* NiPtF6 in R-3, +0.75% biaxial strain in the (0001) plane: LDA+U computed electronic band gap 2.0 eV
* Si2GeC in P-4m2, No. 115, +1.6% strain applied along the [110] axis: DFT-LDA computed electronic band gap 0.0 eV
* ordered Ge0.5Si0.5O2 in P2, No. 3: MS2 computed electronic band gap 4.5 eV
* SnSrTi2O6 in Amm2, No. 38: TPSS computed electronic band gap 1.9 eV